TiCoGe (P-62m, No. 189), (0001) in-plane biaxial strain of -0.75% by PBE => calculated bandgap 0.00 eV
cubic PbTiO3 (Pm-3m) by B3PW91 => calculated bandgap 2.96 eV
Ge3Si3N8 (R3, No. 146) by HSE06 => calculated bandgap 4.68 eV
WReS2Se2 (P-6m2, No. 187), 4 GPa by optB88-vdW => calculated bandgap 0.00 eV
InGa3Sb4 (P-43m), -2.25% biaxial strain in the (111) plane by PBE => calculated bandgap 0.00 eV; vs lab value: unstrained Ga0.75In0.25Sb (alloy, F-43m): band gap 0.5 eV (polycrystal, 300 K, electrical and optical)
B3NPAs (Cm, No. 8), 10 GPa by LDA => calculated bandgap 0.00 eV
C11b molybdenum disilicide, +1.6% strain applied along the [110] axis by PBEsol => calculated bandgap 0.00 eV
PbSrHf2O6 (Fm-3m, No. 225) by PBE0@PBE => calculated bandgap 5.34 eV
SnSi3Ge4 (Amm2, No. 38), -1.2% strain applied along the [010] axis by optB88-vdW (remark: doubtful: the gap is so narrow that the bands may be crossed or inverted) => calculated bandgap 0.07 eV
6H-SiC (P63mc), started as P63mc by PBE => calculated bandgap 2.02 eV; vs lab value: band gap 2.86 eV (6H, 300 K)
GaB3N2P2 (Imm2, No. 44), (010) in-plane biaxial strain of +1.6% by GFN1-xTB (tight binding) => calculated bandgap 0.96 eV
KLaSn2O6 (P4/mmm) by r2SCAN => calculated bandgap 2.25 eV